{"formula": "GdCr2Ge2", "sg": "I4/mmm", "xc": "hybrid DFT (HSE06)", "volume per atom [Å³ per atom]": 18.8}
{"formula": "GeH3BCl5NSi", "sg": "P21/m", "case": "at 1 GPa", "xc": "HLE17", "calculated min. direct gap [eV]": 5.914}
{"formula": "Sr5Ag", "sg": "P4/mmm", "case": "-1% biaxial strain in the (100) plane", "xc": "hybrid DFT (HSE06)", "volume per atom [Å³ per atom]": 46.9}
{"formula": "SeOH2", "sg": "Pca21", "case": "at 1.5 GPa", "xc": "rev-vdW-DF2", "conduction-band effective mass [m0]": 0.37}
{"formula": "C6H28N6S6Si2", "sg": "P-1", "xc": "hybrid DFT (HSE06)", "calculated min. direct gap [eV]": 4.510}
{"formula": "ScBN2", "sg": "C2/m", "case": "+2% uniaxial strain along [100]", "xc": "DFT (r2SCAN)", "calculated bandgap [eV]": 0.00}
{"formula": "C8H18N2Te4", "sg": "C2/m", "xc": "r2SCAN+D3(BJ)", "a [Å]": 15.95, "b [Å]": 7.488, "unit-cell parameter c [Å]": 7.424, "ρ_calc [g cm⁻³]": 2.449, "mean NN distance [Å]": 1.229, "interaxial angle β in the conventional cell [°]": 93.30}
{"formula": "C2H6Cl5TaTe", "sg": "Cmc21", "case": "+1.8% shear strain between [010] and [001]", "xc": "revPBE0", "calculated min. direct gap [eV]": 3.571}